Simulation summary

Crystal  Symmetry  Method  Mean atomic volume at T = 300 K from a machine-learned force field with lattice vibrations [A^3/atom]
Cd2Cu4Mg  R-3, No. 148  a learned potential, at 300 K with vibrations, on a structure that the potential relaxed and DFT didn't  15.36
CoReY  Imma, No. 74  a learned potential, at 300 K with vibrations, on a structure that the potential relaxed and DFT didn't  17.12
Ga3Ni8NbMg3Ge  Pm-3m, No. 221  a learned potential, at 300 K with vibrations, on a structure that the potential relaxed and DFT didn't  12.96
scandium orthoborate  R-3c, No. 167  a learned potential, at 300 K with vibrations, on a structure that the potential relaxed and DFT didn't  10.01